We ran PBEsol on CdCoOS [P4/nmm] and found that its magnetic moment is 0.22 Bohr magnetons per atom.

When MnPt5Ni6 [Cmmm] is calculated with GAM, the magnetic moment is 0.81 Bohr magnetons per atom.

We ran HSE06 on the (010) surface of Gd2B3C2 [Cmmm] (13.6 Å film) and found that its magnetic moment is 2.07 Bohr magnetons per atom.

When AgCrTe2 [R-3m] is calculated with r2SCAN+SOC, the magnetic moment is 0.75 Bohr magnetons per atom.

We ran HISS on a (10-10) film of CsVMo2O8 (about 15 Å thick, with Cr for the outermost Mo) and found that its magnetic moment is 0.17 Bohr magnetons per atom.

We ran LDA on MgMnCu2S4 [I-42m] and found that its magnetic moment is 0.38 Bohr magnetons per atom.

When the (11-20) surface of Co3Cu [R-3m] (3.7 Å film) is calculated with HSE06 (remark: doubtful: the cells may be in different spin or electronic states, so their differences needn't come from the stated change), the magnetic moment is 1.53 Bohr magnetons per atom.

When the (010) facet of CoPdNi3 [Cm] (6.4 Å thick film) is calculated with PBEsol, the magnetic moment is 0.88 Bohr magnetons per atom.

We ran PBEsol on the (001) facet of CaCoF4 [I4_1/a] (10.9 Å thick film) and found that its magnetic moment is 0.50 Bohr magnetons per atom.

We ran LDA on the (100) facet of MnPt2Cu6 [C2/m] (21.0 Å thick film) (remark: not the ground state) and found that its magnetic moment is 0.43 Bohr magnetons per atom.

When the (100) facet of Co5Pt4Ni4 [I4/m] (9.2 Å thick film) is calculated with PBEsol, the magnetic moment is 1.07 Bohr magnetons per atom.

When HfTaV [P3m1] is calculated with LDA, the magnetic moment is 0.00 Bohr magnetons per atom.

When the (101) facet of CoAu5 [P4/mmm] (11.1 Å thick film) is calculated with HSE06 (remark: doubtful: the cells may be in different spin or electronic states, so their differences needn't come from the stated change), the magnetic moment is 0.37 Bohr magnetons per atom.

We ran r2SCAN+D3(BJ) on Hf2Zr2VSe10 [C2/m] and found that its magnetic moment is 0.08 Bohr magnetons per atom.

We ran HISS on the (100) surface of Fe3Ir [Pmmn] (8.0 Å film) and found that its magnetic moment is 2.58 Bohr magnetons per atom.

When Pu2O2S [P-3m1] is calculated with PBEsol+U, the magnetic moment is 2.00 Bohr magnetons per atom.

When Mn3Fe8Si5 [Pm-3m] is calculated with HSE06, the magnetic moment is 0.57 Bohr magnetons per atom.

When the (100) facet of GdNi4As2 [P4_2/mnm] (10.8 Å thick film) is calculated with PBEsol+U, the magnetic moment is 1.06 Bohr magnetons per atom.

We ran PBEsol on V3Mn2ReCo3Pt3 [P-1] (remark: doubtful) and found that its magnetic moment is 0.27 Bohr magnetons per atom.

When the (100) surface of SmRhO3 [Pnma] (11.4 Å film) is calculated with PBEsol, the magnetic moment is 1.00 Bohr magnetons per atom.

We ran PBEsol on the (11-20) surface of LaRuCo2 [R3m] (6.2 Å film) and found that its magnetic moment is 0.64 Bohr magnetons per atom.

When IrRh2Co4Ni [I4/mmm] is calculated with PBEsol, the magnetic moment is 0.91 Bohr magnetons per atom.

When orthorhombic perovskite NdScO3 is calculated with HISS, the magnetic moment is 0.60 Bohr magnetons per atom.

When the (110) facet of Zr2Ti2CrN5 [I4mm] (8.7 Å thick film) is calculated with PBEsol (remark: not the ground state), the magnetic moment is 0.26 Bohr magnetons per atom.

We ran TASK on the (11-20) facet of U2PN2 [P-3m1] (7.5 Å thick film) and found that its magnetic moment is 0.60 Bohr magnetons per atom.

We ran r2SCAN on the (11-20) facet of MoRu4Co [P-6m2] (4.0 Å thick film) and found that its magnetic moment is 0.60 Bohr magnetons per atom.

We ran LDA on the (100) facet of VRh2Ga [I4/mmm] (7.8 Å thick film) and found that its magnetic moment is 0.20 Bohr magnetons per atom.

When WV3Se8 [Cm] is calculated with LDA, the magnetic moment is 0.00 Bohr magnetons per atom.

We ran r2SCAN+rVV10 on Fe4Co3 [R-3m] and found that its magnetic moment is 2.40 Bohr magnetons per atom.

When the (001) facet of Co2Pt3Ni4 [C2/m] (11.1 Å thick film) is calculated with HISS, the magnetic moment is 1.06 Bohr magnetons per atom.

We ran r2SCAN on MnCoPt4Ni8 [P-1] and found that its magnetic moment is 0.95 Bohr magnetons per atom.

When the (010) facet of Pt6Ni5P [Immm] (10.4 Å thick film) is calculated with r2SCAN+rVV10, the magnetic moment is 0.48 Bohr magnetons per atom.